Relaxed structures from a DFT study of the reaction O-Ga(NMe2)2* + H2O → O-Ga(NMe2)(OH)* + HNMe2 (co-reactant's ligand exchange; following O-H* + Ga(NMe2)3 → O-Ga(NMe2)2* + HNMe2; the grafted Ga is bonded to one O and one OH of the surface) on hydroxylated wurtzite ZnO(0001), with 5.6 bridging OH per nm²

They can include metastable forms and reference structures, such as a clean host or a free molecule. Learned potentials proposed many of the starting structures, and made any amorphous part.

A slab (C4GaH23N2O54Zn48), relaxed in r2SCAN+rVV10 with the first 54 atoms held:
132
Lattice="11.174 0 0 -5.587 9.677 0 0 0 27.5" pbc="T T F"
H 0.863 1.576 6
H 6.45 1.576 6
H 0.863 4.802 6
H 6.45 4.801 6
H 0.863 8.027 6
H 6.45 8.027 6
O 0.86 1.577 6.964
O 6.447 1.577 6.964
O 3.672 3.197 6.997
O 9.259 3.197 6.997
O 0.86 4.803 6.964
O 6.447 4.803 6.964
O -1.915 6.423 6.997
O 3.672 6.423 6.997
O 0.86 8.028 6.964
O 6.447 8.029 6.964
O -1.915 9.648 6.997
O 3.672 9.649 6.997
Zn 4.475 1.585 7.592
Zn 10.062 1.585 7.592
Zn 1.898 3.19 7.625
Zn 7.486 3.19 7.625
Zn -1.112 4.81 7.592
Zn 4.475 4.81 7.592
Zn -3.689 6.416 7.625
Zn 1.899 6.416 7.625
Zn -1.112 8.036 7.592
Zn 4.475 8.036 7.592
Zn -3.689 9.642 7.625
Zn 1.898 9.642 7.625
O 4.606 1.587 9.586
O 10.193 1.587 9.586
O 1.751 3.179 9.559
O 7.339 3.179 9.559
O -0.981 4.812 9.586
O 4.606 4.812 9.586
O 1.752 6.405 9.559
O 7.339 6.405 9.559
O -0.981 8.038 9.586
O 4.606 8.038 9.586
O -3.836 9.63 9.559
O 1.751 9.63 9.559
Zn 3.638 3.2 10.166
Zn 9.225 3.2 10.166
Zn -1.949 6.425 10.166
Zn 3.638 6.425 10.166
Zn -1.949 9.651 10.166
Zn 3.638 9.651 10.166
Zn 0.864 1.565 10.272
Zn 6.451 1.565 10.272
Zn 0.864 4.791 10.272
Zn 6.451 4.79 10.272
Zn 0.864 8.016 10.272
Zn 6.451 8.016 10.272
O 3.593 3.167 12.15
O 9.201 3.239 12.122
O -1.976 6.369 12.104
O -1.996 9.622 12.125
O 3.593 9.67 12.136
O 0.897 1.545 12.24
O 6.448 1.576 12.228
O 0.917 4.803 12.245
O 6.406 4.8 12.198
O 3.592 6.446 12.151
O 6.454 8.018 12.234
O 0.9 8.055 12.229
Zn 4.543 1.546 12.736
Zn 10.146 1.614 12.676
Zn 4.516 4.807 12.725
Zn -1.031 7.996 12.662
Zn 4.546 8.062 12.732
Zn 7.37 3.216 12.849
Zn -0.988 4.818 12.792
Zn 1.782 3.169 12.948
Zn 7.389 6.375 12.858
Zn -3.78 9.603 12.946
Zn 1.794 9.669 12.948
Zn 1.778 6.442 12.954
O 10.134 1.707 14.596
O -1.054 7.885 14.554
O 4.509 1.451 14.685
O -0.894 4.812 14.727
O 4.418 4.804 14.667
O 4.525 8.149 14.691
O 7.346 3.272 14.803
O 7.372 6.301 14.804
O 7.39 0.088 14.977
O 1.787 3.078 14.975
O 1.788 6.538 14.976
O -3.776 9.512 14.986
Zn 9.226 3.282 15.318
Zn 9.318 0.117 15.402
Zn 0.727 1.449 15.425
Zn 6.323 1.707 15.425
Zn 3.716 3.112 15.351
Zn 3.711 6.491 15.357
Zn 6.357 7.864 15.377
Zn -1.828 9.467 15.432
Zn 6.237 4.801 15.53
Zn -1.926 6.37 15.466
Zn 0.686 8.148 15.463
Zn 0.878 4.815 15.557
O 5.357 3.127 16.648
O 5.36 6.489 16.652
O 10.648 0.667 16.874
O -0.47 9.045 16.862
O -1.684 3.35 17.27
O -1.606 6.431 17.319
H -0.851 8.269 17.327
H -1.323 2.494 17.549
H 10.95 0.054 17.551
H 5.329 3.021 17.604
N 0.939 4.795 17.57
H 5.37 6.486 17.613
H 1.03 2.692 17.78
H 2.611 3.501 17.835
H 2.696 5.975 17.821
H 1.162 6.884 17.778
C 1.552 3.588 18.128
Ga -0.998 4.946 18.104
C 1.636 5.962 18.122
H 1.513 3.602 19.225
H 1.6 5.953 19.219
H -0.792 2.694 19.975
N -1.083 4.775 19.954
H -1.608 6.787 20.205
C -1.301 3.476 20.545
H 8.806 3.195 20.607
C -1.744 5.823 20.7
H -2.831 5.657 20.81
H -0.904 3.443 21.571
H -1.33 5.899 21.716

A slab (C4GaH23N2O54Zn48), relaxed in r2SCAN+rVV10 with the first 54 atoms held:
132
Lattice="11.174 0 0 -5.587 9.677 0 0 0 27.5" pbc="T T F"
H 0.863 1.576 6
H 6.45 1.576 6
H 0.863 4.802 6
H 6.45 4.801 6
H 0.863 8.027 6
H 6.45 8.027 6
O 0.86 1.577 6.964
O 6.447 1.577 6.964
O 3.672 3.197 6.997
O 9.259 3.197 6.997
O 0.86 4.803 6.964
O 6.447 4.803 6.964
O -1.915 6.423 6.997
O 3.672 6.423 6.997
O 0.86 8.028 6.964
O 6.447 8.029 6.964
O -1.915 9.648 6.997
O 3.672 9.649 6.997
Zn 4.475 1.585 7.592
Zn 10.062 1.585 7.592
Zn 1.898 3.19 7.625
Zn 7.486 3.19 7.625
Zn -1.112 4.81 7.592
Zn 4.475 4.81 7.592
Zn -3.689 6.416 7.625
Zn 1.899 6.416 7.625
Zn -1.112 8.036 7.592
Zn 4.475 8.036 7.592
Zn -3.689 9.642 7.625
Zn 1.898 9.642 7.625
O 4.606 1.587 9.586
O 10.193 1.587 9.586
O 1.751 3.179 9.559
O 7.339 3.179 9.559
O -0.981 4.812 9.586
O 4.606 4.812 9.586
O 1.752 6.405 9.559
O 7.339 6.405 9.559
O -0.981 8.038 9.586
O 4.606 8.038 9.586
O -3.836 9.63 9.559
O 1.751 9.63 9.559
Zn 3.638 3.2 10.166
Zn 9.225 3.2 10.166
Zn -1.949 6.425 10.166
Zn 3.638 6.425 10.166
Zn -1.949 9.651 10.166
Zn 3.638 9.651 10.166
Zn 0.864 1.565 10.272
Zn 6.451 1.565 10.272
Zn 0.864 4.791 10.272
Zn 6.451 4.79 10.272
Zn 0.864 8.016 10.272
Zn 6.451 8.016 10.272
O 3.584 3.183 12.14
O 9.179 3.239 12.128
O -1.964 6.386 12.117
O 3.59 6.448 12.146
O -1.984 9.608 12.141
O 3.614 9.671 12.125
O 0.903 1.55 12.238
O 6.448 1.576 12.212
O 0.902 4.802 12.248
O 6.416 4.784 12.199
O 0.887 8.049 12.242
O 6.458 8.014 12.228
Zn 4.547 1.565 12.707
Zn 10.147 1.625 12.67
Zn 4.527 4.811 12.717
Zn -1.03 7.989 12.732
Zn 4.551 8.059 12.727
Zn -1.006 4.811 12.801
Zn 7.389 6.366 12.849
Zn 7.396 0.003 12.912
Zn 7.353 3.195 12.9
Zn 1.781 6.431 12.945
Zn -3.786 9.602 12.926
Zn 1.782 3.176 12.951
O 4.49 1.517 14.64
O 10.159 1.722 14.587
O -0.934 4.81 14.736
O 4.429 4.83 14.651
O -1.036 7.899 14.667
O 4.543 8.143 14.68
O 7.365 6.29 14.786
O 7.452 0.084 14.905
O 7.3 3.204 14.855
O 1.78 3.104 14.981
O 1.791 6.524 14.977
O -3.775 9.512 14.976
Zn 3.71 3.158 15.349
Zn 9.189 3.264 15.327
Zn 9.353 0.122 15.371
Zn 0.743 1.461 15.411
Zn 3.72 6.498 15.352
Zn 6.366 7.849 15.378
Zn 0.765 8.184 15.387
Zn -1.837 9.538 15.351
Zn 6.242 4.787 15.542
Zn -1.955 6.356 15.526
Zn 6.264 1.621 15.562
Zn 0.84 4.816 15.557
O 5.291 3.181 16.68
O 5.361 6.5 16.654
O -0.213 9.546 16.662
O 10.682 0.645 16.861
O -1.704 3.172 17.271
O -1.93 6.204 17.383
H 10.986 0.018 17.525
H -1.264 2.326 17.47
H 5.228 3.167 17.639
N 0.813 4.833 17.571
H 5.409 6.491 17.615
H -0.333 9.364 17.599
H 0.795 6.93 17.75
H 1.116 2.756 17.808
H 2.427 6.208 17.825
H 2.605 3.722 17.883
Ga -1.135 4.792 18.116
C 1.373 6.075 18.115
C 1.538 3.703 18.157
H 1.321 6.077 19.212
H 1.472 3.723 19.253
H -0.746 2.529 19.956
N -1.15 4.59 19.972
H -1.797 6.561 20.254
C -1.297 3.272 20.54
H 8.827 2.931 20.594
C -1.872 5.584 20.736
H -2.947 5.352 20.844
H -0.901 3.241 21.566
H -1.463 5.67 21.754

A slab (C4GaH23N2O54Zn48), relaxed in r2SCAN+rVV10 with the first 54 atoms held:
132
Lattice="11.174 0 0 -5.587 9.677 0 0 0 27.5" pbc="T T F"
H 0.863 1.576 6
H 6.45 1.576 6
H 0.863 4.802 6
H 6.45 4.801 6
H 0.863 8.027 6
H 6.45 8.027 6
O 0.86 1.577 6.964
O 6.447 1.577 6.964
O 3.672 3.197 6.997
O 9.259 3.197 6.997
O 0.86 4.803 6.964
O 6.447 4.803 6.964
O -1.915 6.423 6.997
O 3.672 6.423 6.997
O 0.86 8.028 6.964
O 6.447 8.029 6.964
O -1.915 9.648 6.997
O 3.672 9.649 6.997
Zn 4.475 1.585 7.592
Zn 10.062 1.585 7.592
Zn 1.898 3.19 7.625
Zn 7.486 3.19 7.625
Zn -1.112 4.81 7.592
Zn 4.475 4.81 7.592
Zn -3.689 6.416 7.625
Zn 1.899 6.416 7.625
Zn -1.112 8.036 7.592
Zn 4.475 8.036 7.592
Zn -3.689 9.642 7.625
Zn 1.898 9.642 7.625
O 4.606 1.587 9.586
O 10.193 1.587 9.586
O 1.751 3.179 9.559
O 7.339 3.179 9.559
O -0.981 4.812 9.586
O 4.606 4.812 9.586
O 1.752 6.405 9.559
O 7.339 6.405 9.559
O -0.981 8.038 9.586
O 4.606 8.038 9.586
O -3.836 9.63 9.559
O 1.751 9.63 9.559
Zn 3.638 3.2 10.166
Zn 9.225 3.2 10.166
Zn -1.949 6.425 10.166
Zn 3.638 6.425 10.166
Zn -1.949 9.651 10.166
Zn 3.638 9.651 10.166
Zn 0.864 1.565 10.272
Zn 6.451 1.565 10.272
Zn 0.864 4.791 10.272
Zn 6.451 4.79 10.272
Zn 0.864 8.016 10.272
Zn 6.451 8.016 10.272
O 3.583 3.183 12.14
O 9.179 3.239 12.127
O -1.965 6.386 12.117
O 3.59 6.449 12.146
O -1.984 9.609 12.141
O 3.613 9.672 12.125
O 0.903 1.55 12.238
O 6.448 1.575 12.212
O 0.902 4.802 12.248
O 6.415 4.784 12.199
O 0.887 8.049 12.242
O 6.458 8.014 12.228
Zn 4.546 1.565 12.708
Zn 10.147 1.625 12.669
Zn 4.525 4.812 12.717
Zn -1.03 7.99 12.73
Zn 4.551 8.059 12.726
Zn -1.005 4.812 12.8
Zn 7.395 0.002 12.912
Zn 7.353 3.195 12.897
Zn 1.782 6.432 12.946
Zn 7.389 6.366 12.851
Zn -3.786 9.603 12.928
Zn 1.781 3.176 12.951
O 4.489 1.517 14.641
O 10.158 1.722 14.586
O -0.933 4.812 14.736
O 4.427 4.831 14.651
O -1.038 7.9 14.664
O 4.543 8.145 14.678
O 7.363 6.29 14.789
O 7.45 0.085 14.906
O 7.301 3.205 14.851
O 1.779 3.104 14.982
O 1.791 6.526 14.977
O -3.776 9.512 14.977
Zn 3.709 3.159 15.349
Zn 9.19 3.264 15.323
Zn 9.352 0.123 15.37
Zn 0.741 1.462 15.414
Zn 3.72 6.499 15.355
Zn 6.365 7.85 15.377
Zn 0.763 8.184 15.388
Zn -1.838 9.538 15.353
Zn 6.241 4.786 15.539
Zn -1.954 6.357 15.526
Zn 6.265 1.623 15.559
Zn 0.84 4.817 15.559
O 5.295 3.181 16.679
O 5.355 6.504 16.656
O -0.218 9.542 16.663
O 10.682 0.647 16.862
O -1.704 3.18 17.267
O -1.918 6.213 17.384
H 10.99 0.018 17.521
H -1.27 2.334 17.475
H 5.237 3.165 17.638
N 0.819 4.835 17.573
H 5.398 6.496 17.616
H -0.343 9.349 17.597
H 1.121 2.757 17.81
H 2.435 6.208 17.827
H 0.804 6.932 17.751
H 2.611 3.723 17.878
Ga -1.13 4.798 18.116
C 1.38 6.077 18.116
C 1.545 3.705 18.157
H 1.328 6.08 19.213
H 1.485 3.727 19.253
H -0.68 2.538 19.941
N -1.156 4.583 19.969
H -1.877 6.526 20.259
H 8.863 2.876 20.541
C -1.272 3.253 20.519
C -1.923 5.543 20.732
H -2.99 5.271 20.824
H -0.901 3.224 21.555
H -1.53 5.635 21.756

A slab (C4GaH23N2O54Zn48), relaxed in r2SCAN+rVV10 with the first 54 atoms held:
132
Lattice="11.174 0 0 -5.587 9.677 0 0 0 27.5" pbc="T T F"
H 0.863 1.576 6
H 6.45 1.576 6
H 0.863 4.802 6
H 6.45 4.802 6
H 0.863 8.027 6
H 6.45 8.027 6
O 0.86 1.577 6.964
O 6.447 1.577 6.964
O 3.672 3.197 6.997
O 9.259 3.197 6.997
O 0.86 4.803 6.964
O 6.447 4.803 6.964
O -1.915 6.423 6.997
O 3.672 6.423 6.997
O 0.86 8.028 6.964
O 6.447 8.029 6.964
O -1.915 9.648 6.997
O 3.672 9.648 6.997
Zn 4.475 1.585 7.592
Zn 10.062 1.585 7.592
Zn 1.898 3.19 7.626
Zn 7.486 3.19 7.626
Zn -1.112 4.81 7.592
Zn 4.475 4.81 7.592
Zn -3.688 6.416 7.626
Zn 1.898 6.416 7.626
Zn -1.112 8.036 7.592
Zn 4.475 8.036 7.592
Zn -3.688 9.642 7.626
Zn 1.898 9.642 7.626
O 4.606 1.587 9.586
O 10.193 1.587 9.586
O 1.752 3.179 9.559
O 7.339 3.179 9.559
O -0.981 4.812 9.586
O 4.606 4.812 9.586
O 1.752 6.405 9.559
O 7.339 6.405 9.559
O -0.981 8.038 9.586
O 4.606 8.038 9.586
O -3.836 9.63 9.559
O 1.752 9.63 9.559
Zn 3.638 3.2 10.166
Zn 9.225 3.2 10.166
Zn -1.949 6.425 10.166
Zn 3.638 6.425 10.166
Zn -1.949 9.651 10.166
Zn 3.638 9.651 10.166
Zn 0.864 1.565 10.272
Zn 6.451 1.565 10.272
Zn 0.864 4.791 10.272
Zn 6.451 4.79 10.272
Zn 0.864 8.016 10.272
Zn 6.451 8.016 10.272
O 3.61 3.168 12.111
O 9.192 3.227 12.143
O 3.589 6.392 12.142
O -1.97 6.452 12.138
O -1.999 9.593 12.114
O 3.578 9.653 12.139
O 0.868 1.565 12.213
O 6.495 1.601 12.226
O 0.887 4.775 12.245
O 6.458 4.81 12.225
O 6.419 8.043 12.206
O 0.897 8.029 12.253
Zn 4.559 1.536 12.651
Zn 10.139 1.589 12.698
Zn -1.026 4.841 12.724
Zn 4.548 4.774 12.716
Zn 4.525 8.029 12.712
Zn -1.008 8.049 12.809
Zn 1.818 3.14 12.911
Zn 7.384 3.219 12.933
Zn 1.782 6.398 12.94
Zn 7.367 6.452 12.859
Zn -3.803 9.63 12.919
Zn 1.775 9.661 12.957
O 4.565 1.425 14.54
O 10.09 1.625 14.631
O 4.426 8.002 14.649
O 4.526 4.682 14.655
O -1.025 4.917 14.679
O 7.327 6.509 14.822
O -0.942 8.034 14.756
O 1.876 3.063 14.899
O -3.851 9.612 14.87
O 7.36 0.056 14.988
O 7.406 3.313 14.965
O 1.788 6.308 14.972
Zn -1.842 3.265 15.341
Zn 3.724 6.324 15.336
Zn -1.97 6.493 15.346
Zn 3.7 9.675 15.348
Zn 3.782 3.015 15.397
Zn 0.791 4.631 15.376
Zn 6.316 4.919 15.424
Zn 6.289 1.692 15.456
Zn 0.849 8.025 15.548
Zn 6.226 8.061 15.532
Zn -1.962 9.634 15.461
Zn 0.695 1.524 15.551
O -0.211 3.268 16.656
O 5.344 6.317 16.669
O 5.284 9.646 16.679
O 5.163 2.665 16.827
O 4.044 0.151 17.296
H 4.779 1.893 17.302
O -1.829 6.716 17.318
H -0.273 3.352 17.612
H 5.231 6.169 17.613
N 0.831 7.944 17.575
H 5.226 9.645 17.639
H 0.643 5.852 17.749
H 6.9 0.31 17.805
H -2.583 6.409 17.83
H 2.325 6.44 17.788
H 2.72 8.892 17.837
C 1.292 6.658 18.103
Ga -1.059 8.318 18.107
C 1.668 9.01 18.142
H 1.273 6.653 19.201
H 1.632 8.995 19.24
N -1.267 8.169 19.944
H -1.037 6.086 20.013
H 3.843 0.521 20.123
C -1.484 6.899 20.59
H -2.556 6.659 20.727
C -1.875 9.262 20.668
H -2.959 9.119 20.828
H -1.033 6.878 21.594
H -1.421 9.379 21.664

A slab (C4GaH25N2O55Zn48), relaxed in r2SCAN+rVV10 with the first 54 atoms held:
135
Lattice="11.174 0 0 -5.587 9.677 0 0 0 30" pbc="T T F"
H 0.863 1.576 6
H 6.45 1.576 6
H 0.863 4.802 6
H 6.45 4.802 6
H 0.863 8.027 6
H 6.45 8.027 6
O 0.86 1.577 6.964
O 6.447 1.577 6.964
O 3.672 3.197 6.997
O 9.259 3.197 6.997
O 0.86 4.803 6.964
O 6.447 4.803 6.964
O -1.915 6.423 6.997
O 3.672 6.423 6.997
O 0.86 8.028 6.964
O 6.447 8.029 6.964
O -1.915 9.648 6.997
O 3.672 9.648 6.997
Zn 4.475 1.585 7.592
Zn 10.062 1.585 7.592
Zn 1.898 3.19 7.626
Zn 7.486 3.19 7.626
Zn -1.112 4.81 7.592
Zn 4.475 4.81 7.592
Zn -3.688 6.416 7.626
Zn 1.898 6.416 7.626
Zn -1.112 8.036 7.592
Zn 4.475 8.036 7.592
Zn -3.688 9.642 7.626
Zn 1.898 9.642 7.626
O 4.606 1.587 9.586
O 10.193 1.587 9.586
O 1.752 3.179 9.559
O 7.339 3.179 9.559
O -0.981 4.812 9.586
O 4.606 4.812 9.586
O 1.752 6.405 9.559
O 7.339 6.405 9.559
O -0.981 8.038 9.586
O 4.606 8.038 9.586
O -3.836 9.63 9.559
O 1.752 9.63 9.559
Zn 3.638 3.2 10.166
Zn 9.225 3.2 10.166
Zn -1.949 6.425 10.166
Zn 3.638 6.425 10.166
Zn -1.949 9.651 10.166
Zn 3.638 9.651 10.166
Zn 0.864 1.565 10.272
Zn 6.451 1.565 10.272
Zn 0.864 4.791 10.272
Zn 6.451 4.79 10.272
Zn 0.864 8.016 10.272
Zn 6.451 8.016 10.272
O 3.626 3.202 12.13
O 9.211 3.233 12.126
O 3.599 6.383 12.149
O -1.987 6.457 12.141
O -2.004 9.597 12.119
O 3.572 9.669 12.127
O 0.89 1.568 12.212
O 6.476 1.572 12.217
O 0.885 4.775 12.246
O 6.456 4.803 12.239
O 6.421 8.043 12.203
O 0.891 8.015 12.25
Zn 4.543 1.543 12.65
Zn 10.155 1.593 12.674
Zn -1.028 4.853 12.724
Zn 4.522 8.039 12.686
Zn 4.559 4.793 12.8
Zn -1.013 8.048 12.807
Zn 1.824 3.148 12.916
Zn 7.397 3.182 12.872
Zn 1.791 6.394 12.942
Zn 7.355 6.456 12.873
Zn -3.809 9.625 12.932
Zn 1.774 9.643 12.949
O 4.532 1.452 14.547
O 10.125 1.652 14.596
O 4.403 8.071 14.603
O -1.045 4.942 14.677
O 4.591 4.756 14.778
O -0.963 8.044 14.754
O 1.889 3.084 14.911
O 7.449 3.18 14.874
O 7.283 6.516 14.852
O -3.875 9.596 14.887
O 7.346 0.025 14.976
O 1.791 6.31 14.968
Zn 9.275 0.057 15.322
Zn -1.822 3.267 15.329
Zn 6.279 1.643 15.426
Zn 3.8 3.055 15.41
Zn 0.781 4.649 15.38
Zn 6.479 4.818 15.355
Zn 3.721 6.411 15.393
Zn -1.996 6.51 15.363
Zn 0.702 1.538 15.548
Zn 6.164 8.074 15.55
Zn -1.984 9.637 15.46
Zn 0.83 8.007 15.55
O 10.809 0.095 16.699
O -0.219 3.307 16.655
O 5.15 2.546 16.877
O 5.011 6.801 16.917
O 4.027 0.146 17.296
H 4.74 1.734 17.284
O -1.875 6.716 17.325
O 6.476 4.724 17.389
H 5.946 3.88 17.48
H 5.846 5.491 17.493
H 10.732 0.231 17.648
H -0.313 3.433 17.603
H 4.68 7.432 17.564
N 0.788 7.924 17.573
H 0.585 5.834 17.74
H 6.849 0.288 17.825
H -2.623 6.357 17.813
H 2.272 6.408 17.808
H 2.674 8.882 17.843
C 1.237 6.633 18.104
Ga -1.111 8.302 18.116
C 1.621 8.985 18.15
H 1.197 6.623 19.201
H 1.589 8.96 19.249
N -1.388 8.161 19.932
H -1.235 6.075 20.012
H 4.008 0.552 20.144
C -1.319 6.936 20.681
C -1.526 9.33 20.762
H -2.218 6.783 21.3
H -0.456 6.906 21.37
H -2.441 9.292 21.376
H -0.681 9.45 21.463

A slab (C4GaH25N2O55Zn48), relaxed in r2SCAN+rVV10 with the first 54 atoms held:
135
Lattice="11.174 0 0 -5.587 9.677 0 0 0 30" pbc="T T F"
H 0.863 1.576 6
H 6.45 1.576 6
H 0.863 4.802 6
H 6.45 4.802 6
H 0.863 8.027 6
H 6.45 8.027 6
O 0.86 1.577 6.964
O 6.447 1.577 6.964
O 3.672 3.197 6.997
O 9.259 3.197 6.997
O 0.86 4.803 6.964
O 6.447 4.803 6.964
O -1.915 6.423 6.997
O 3.672 6.423 6.997
O 0.86 8.028 6.964
O 6.447 8.029 6.964
O -1.915 9.648 6.997
O 3.672 9.648 6.997
Zn 4.475 1.585 7.592
Zn 10.062 1.585 7.592
Zn 1.898 3.19 7.626
Zn 7.486 3.19 7.626
Zn -1.112 4.81 7.592
Zn 4.475 4.81 7.592
Zn -3.688 6.416 7.626
Zn 1.898 6.416 7.626
Zn -1.112 8.036 7.592
Zn 4.475 8.036 7.592
Zn -3.688 9.642 7.626
Zn 1.898 9.642 7.626
O 4.606 1.587 9.586
O 10.193 1.587 9.586
O 1.752 3.179 9.559
O 7.339 3.179 9.559
O -0.981 4.812 9.586
O 4.606 4.812 9.586
O 1.752 6.405 9.559
O 7.339 6.405 9.559
O -0.981 8.038 9.586
O 4.606 8.038 9.586
O -3.836 9.63 9.559
O 1.752 9.63 9.559
Zn 3.638 3.2 10.166
Zn 9.225 3.2 10.166
Zn -1.949 6.425 10.166
Zn 3.638 6.425 10.166
Zn -1.949 9.651 10.166
Zn 3.638 9.651 10.166
Zn 0.864 1.565 10.272
Zn 6.451 1.565 10.272
Zn 0.864 4.791 10.272
Zn 6.451 4.79 10.272
Zn 0.864 8.016 10.272
Zn 6.451 8.016 10.272
O 3.59 3.159 12.102
O 9.19 3.235 12.137
O 3.6 6.428 12.149
O -1.972 6.456 12.131
O -1.995 9.597 12.113
O 0.859 1.575 12.209
O 6.504 1.586 12.223
O 0.889 4.785 12.244
O 6.457 4.788 12.21
O 6.422 8.036 12.237
O 3.594 9.629 12.159
O 0.896 8.031 12.253
Zn 4.568 1.543 12.635
Zn 10.127 1.593 12.688
Zn -1.026 4.847 12.72
Zn 4.539 4.779 12.661
Zn 7.373 6.411 12.842
Zn -1.007 8.047 12.807
Zn 4.533 8.029 12.809
Zn 1.805 3.149 12.916
Zn 7.383 3.205 12.936
Zn 1.79 6.404 12.941
Zn -3.797 9.656 12.892
Zn 1.784 9.654 12.973
O 4.568 1.445 14.523
O 10.074 1.658 14.61
O 4.495 4.673 14.571
O -1.033 4.949 14.669
O -0.961 8.042 14.748
O 7.326 6.384 14.815
O 4.512 7.998 14.804
O 1.742 0.006 14.866
O 1.836 3.073 14.909
O 7.374 0.042 15.003
O 7.397 3.277 14.956
O 1.805 6.32 14.965
Zn -1.859 3.299 15.338
Zn 6.425 8.037 15.335
Zn 9.304 0.033 15.415
Zn 3.753 3.029 15.352
Zn 0.778 4.664 15.38
Zn 6.256 4.83 15.442
Zn 3.734 6.278 15.393
Zn -1.963 6.495 15.399
Zn 6.272 1.675 15.469
Zn -1.939 9.659 15.458
Zn 0.649 1.561 15.562
Zn 0.838 8.023 15.553
O -0.274 3.374 16.682
O 5.131 2.757 16.798
O 10.654 0.373 16.917
O 5.072 5.781 16.896
O 4.209 0.248 17.243
H 4.778 1.967 17.278
O -2.01 6.893 17.339
H 4.821 5.023 17.441
H 5.823 7.078 17.449
O 6.43 7.877 17.38
H 5.892 8.703 17.521
H 10.347 0.997 17.581
H -0.359 3.553 17.623
H -2.937 7.055 17.576
N 0.799 7.86 17.566
H 0.387 5.799 17.685
H 7.078 0.157 17.842
H 2.124 6.202 17.77
H 2.773 8.597 17.887
C 1.114 6.521 18.069
Ga -1.048 8.392 18.104
C 1.734 8.82 18.172
H 1.068 6.493 19.166
H 1.669 8.792 19.267
H -1.416 6.233 20.039
N -1.208 8.318 19.95
H 4.325 0.729 20.11
C -1.692 7.126 20.605
H -2.79 7.113 20.723
C -1.595 9.52 20.655
H -2.687 9.607 20.791
H -1.264 7.031 21.614
H -1.145 9.548 21.658

A slab (C4GaH25N2O55Zn48), relaxed in r2SCAN+rVV10 with the first 54 atoms held:
135
Lattice="11.174 0 0 -5.587 9.677 0 0 0 30" pbc="T T F"
H 0.863 1.576 6
H 6.45 1.576 6
H 0.863 4.802 6
H 6.45 4.802 6
H 0.863 8.027 6
H 6.45 8.027 6
O 0.86 1.577 6.964
O 6.447 1.577 6.964
O 3.672 3.197 6.997
O 9.259 3.197 6.997
O 0.86 4.803 6.964
O 6.447 4.803 6.964
O -1.915 6.423 6.997
O 3.672 6.423 6.997
O 0.86 8.028 6.964
O 6.447 8.029 6.964
O -1.915 9.648 6.997
O 3.672 9.648 6.997
Zn 4.475 1.585 7.592
Zn 10.062 1.585 7.592
Zn 1.898 3.19 7.626
Zn 7.486 3.19 7.626
Zn -1.112 4.81 7.592
Zn 4.475 4.81 7.592
Zn -3.688 6.416 7.626
Zn 1.898 6.416 7.626
Zn -1.112 8.036 7.592
Zn 4.475 8.036 7.592
Zn -3.688 9.642 7.626
Zn 1.898 9.642 7.626
O 4.606 1.587 9.586
O 10.193 1.587 9.586
O 1.752 3.179 9.559
O 7.339 3.179 9.559
O -0.981 4.812 9.586
O 4.606 4.812 9.586
O 1.752 6.405 9.559
O 7.339 6.405 9.559
O -0.981 8.038 9.586
O 4.606 8.038 9.586
O -3.836 9.63 9.559
O 1.752 9.63 9.559
Zn 3.638 3.2 10.166
Zn 9.225 3.2 10.166
Zn -1.949 6.425 10.166
Zn 3.638 6.425 10.166
Zn -1.949 9.651 10.166
Zn 3.638 9.651 10.166
Zn 0.864 1.565 10.272
Zn 6.451 1.565 10.272
Zn 0.864 4.791 10.272
Zn 6.451 4.79 10.272
Zn 0.864 8.016 10.272
Zn 6.451 8.016 10.272
O 3.624 3.203 12.131
O 9.209 3.236 12.131
O 3.6 6.377 12.143
O -1.989 6.457 12.144
O -2.008 9.595 12.12
O 3.573 9.668 12.12
O 0.888 1.563 12.211
O 6.481 1.577 12.222
O 0.881 4.778 12.246
O 6.455 4.809 12.239
O 0.892 8.013 12.25
O 6.426 8.042 12.203
Zn 4.543 1.541 12.633
Zn 10.153 1.59 12.673
Zn -1.029 4.857 12.728
Zn 4.524 8.035 12.679
Zn 4.56 4.794 12.804
Zn -1.012 8.047 12.804
Zn 1.817 3.147 12.905
Zn 7.393 3.195 12.88
Zn 1.798 6.394 12.942
Zn 7.353 6.457 12.888
Zn -3.814 9.623 12.944
Zn 1.782 9.638 12.943
O 4.532 1.449 14.532
O 10.118 1.645 14.593
O 4.383 8.064 14.581
O -1.044 4.948 14.689
O 4.587 4.74 14.783
O -0.954 8.046 14.754
O 1.88 3.081 14.899
O 7.435 3.21 14.889
O 7.291 6.518 14.869
O -3.876 9.6 14.899
O 7.345 0.019 14.971
O 1.798 6.304 14.963
Zn 9.275 0.04 15.332
Zn -1.824 3.262 15.302
Zn 6.287 1.638 15.375
Zn 3.784 3.046 15.369
Zn 0.787 4.652 15.378
Zn 6.445 4.863 15.398
Zn 3.726 6.415 15.421
Zn -1.992 6.52 15.367
Zn -1.987 9.634 15.447
Zn 0.843 7.998 15.544
Zn 0.691 1.549 15.567
Zn 6.127 8.092 15.586
O -0.214 3.305 16.645
O 10.795 0.127 16.678
O 5.144 2.522 16.856
O 4.986 6.919 16.868
O 4.098 0.187 17.269
H 4.75 1.687 17.267
O -1.937 6.783 17.345
H 5.856 3.584 17.384
O 6.42 4.501 17.448
H 5.353 6.213 17.413
H -0.256 3.333 17.605
N 0.797 7.876 17.572
H 5.149 9.573 17.609
H 0.498 5.793 17.709
H 6.997 0.205 17.81
H 7.271 4.29 17.843
H 2.213 6.296 17.757
H -2.804 6.711 17.759
H 2.741 8.693 17.86
C 1.194 6.555 18.074
Ga -1.065 8.343 18.107
C 1.699 8.884 18.152
H 1.176 6.525 19.171
H 1.652 8.873 19.25
N -1.471 8.255 19.907
H 3.785 0.636 20.006
H -1.156 6.197 20.116
C -1.22 7.1 20.729
C -1.61 9.47 20.673
H 4.875 0.029 21.272
H -0.284 7.175 21.314
H -2.45 9.401 21.38
H -2.031 6.946 21.458
